First-principles data

4H-SiC in P63mc, Zr on C's site, 4H polytype, quasi-cubic (k) C site, charge +2, Zr relaxed off the site, no free-carrier scattering, averaged over directions / PBEsol (partly with r2SCAN force constants) + T-matrix and Boltzmann transport (remark: the same calculation in r2SCAN missed its lab check on dopants that give free carriers; the defect's scattering is probably a little low; from a small supercell, whose images affect the defect strongly) / concentration of defects at which the phonon thermal conductivity at 300 K falls by 10% 1.3e+18 cm^-3 / concentration of defects at which the phonon thermal conductivity at 300 K falls by 50% 2e+19 cm^-3